Simulation summary

Formula  Space group  Case  Functional  Remark  Result  expt.
Ca5SbZn2  Fmmm  neutral zinc monovacancy (site 1 of 2), 32-atom cell  r2SCAN+SOC  -  density of states N(E) averaged over approximately E_F ± 0.4 eV 0.788 states/eV per atom  -
Ta13W3  Amm2  -  r2SCAN+D3(BJ)  -  density of states N(E) averaged over approximately E_F ± 0.4 eV 1.080 states/eV per atom  -
YAP (AlO3Y)  -  tin on the yttrium site, 1 in 8  DFT (r2SCAN)  -  energy of substitution 7.60 eV  -
AsBaPd(11-20)  P-6m2  10.8 Å film  HISS  doubtful: it includes the strain energy of another functional's geometry  γ_surf 0.86 J/m2  -
CuAl2-type BCr2  -  -  MN12-SX  -  theoretical bandgap energy 0.00 eV  band gap = 0 eV (tetragonal, metallic, no gap)
Al4CO4(0 1 0)  Cmc21  8.6 Å film  DFT (r2SCAN)  -  average nearest-neighbor distance 1.756 Å; slab thickness between the outermost nuclei 7.444 Å; minimum interatomic distance 1.696 Å  -
CsRbPdSe2  Imm2  -  DFT (PBEsol)  -  K_0 29 GPa  -
BaGe6Ir4  I-42m  -  SevenNet-0 (machine-learned potential)  without LO-TO splitting  top zone-centre optical mode 262 cm-1  -
Zr3Sb4  I4/mmm  Hf substituting for Zr (14-fold site), 1 in 15  r2SCAN+SOC  doubtful: it includes the strain energy of another functional's geometry  energy of substitution 0.56 eV  -
NaScBi2O6  R3  neutral O interstitial, 30-atom cell  hybrid DFT (HSE06)  -  maximum host-atom displacement Δr_max 0.359 Å  -
Ir4Rh  R-3m  neutral O interstitial, 35-atom cell  SOGGA  -  density of states N(E) averaged over approximately E_F ± 0.4 eV 1.001 states/eV per atom  -
RbY2TlS4  P-6m2  -  MACE-MPA-0 (machine-learned potential)  -  ΔE_f -1.68 eV atom⁻¹  -
Ta4V3  P6/mmm  -  DFT (r2SCAN)  -  unit-cell parameter a 4.969 Å; lattice parameter c 5.292 Å  -
YAl2InN4  P2/m  -  WC  -  directional harmonic mean hole mass ⟨1/m_h*⟩⁻¹ 0.550 m_e  -
La2Pd5Zn2  P4/mmm  barium on the lanthanum site (16-fold site), 1 in 8  r2SCAN+SOC  -  density of states N(E) averaged over approximately E_F ± 0.4 eV 0.396 states/eV per atom  -
CuHfPd2  P4/mmm  -  hybrid DFT (HSE06)  -  theoretical bandgap energy 0.00 eV  -
Pt2SrZn4(0 0 1)  P42/mnm  10.3 Å film  r2SCAN+SOC  doubtful: it includes the strain energy of another functional's geometry  γ_surf 1.20 J/m2  -
double perovskite CoMnO6Y2(0 1 0)  -  11.1 Å film  DFT (r2SCAN)  doubtful  γ_surf 1.51 J/m2  -
ZrHf2S6  P-31m  -  rev-vdW-DF2  -  elastic stiffness constant C33 40.19 GPa; elastic stiffness constant C44 11.28 GPa; polycrystalline Poisson's ratio ν (Hill average) 0.214  -
Sb5Sc4Ti  -  (001)-oriented slab, about 14 Å thick ({100} on the underlying cubic axes), with Y for the outermost Sc  hybrid DFT (HSE06)  -  electron work function 3.94 eV  -
Ga3InSSe3  -  neutral gallium-on-indium antisite defect in a sheet, 32-atom cell  hybrid DFT (HSE06)  -  theoretical largest eigenvalue gap in the neighborhood of the Fermi level 2.665 eV; theoretical ε(lowest unoccupied) − ε(highest occupied) 2.665 eV  -
Ag2Au6In  C2/m  -  PET-OMAD-S (machine-learned potential)  -  cell volume per atom 17.2 A^3/atom  -
AuCa4N2Sn(0 1 0)  Amm2  8.7 Å film  r2SCAN+SOC  -  density of states N(E) averaged over approximately E_F ± 0.2 eV 0.465 states/eV per atom  -
Sr6AlGa3As8  P1  -  PET-OMAD-S+D3(BJ) (machine-learned potential)  -  K_0 50 GPa  -
NbS10Sn3Ti  P3m1  neutral tin monovacancy (site 1 of 3), 45-atom cell, from the pure elements  MACE-MPA-0 (machine-learned potential)  doubtful: it includes the strain energy of another functional's geometry  formation enthalpy 5.54 eV  -
Mn3Se4Te2  P3m1  S substituting for Se (site 3 of 4), 1 in 16  DFT (r2SCAN)  -  density of states N(E) averaged over approximately E_F ± 0.4 eV 0.342 states/eV per atom; near-E_F spin polarization 70.80 %; net spin magnetic moment per cell 36.78 μ_B; max. atomic spin moment m_s 3.541 μ_B  -
Hf3Se6Te2Ti  P2/m  -  r2SCAN+D3(BJ)  -  unit-cell parameter a 6.500 Å; cell length b 3.746 Å; lattice parameter c 12.71 Å  -
Br6CdCsY(11-20)  P312  14.3 Å film  hybrid DFT (HSE06)  -  theoretical min. direct gap 4.340 eV  -
Pd3S2(10-11)  R32  17.5 Å film  TM  doubtful: it includes the strain energy of another functional's geometry  γ_surf 0.72 J/m2  -
AsBiSr(0 0 1)  Cmcm  6.5 Å film  hybrid DFT (HSE06)  -  theoretical bandgap energy 0.00 eV  -
La2MgY  C2/m  -  HISS  -  density of states N(E) averaged over approximately E_F ± 0.2 eV 0.988 states/eV per atom  -
Co2FeSi  Fm-3m  hafnium on the iron site, 1 in 8  optB86b-vdW  -  density of states N(E) averaged over approximately E_F ± 0.4 eV 1.080 states/eV per atom; near-E_F spin polarization -63.00 %; net spin magnetic moment per cell 36.94 μ_B; max. atomic spin moment m_s 2.688 μ_B  -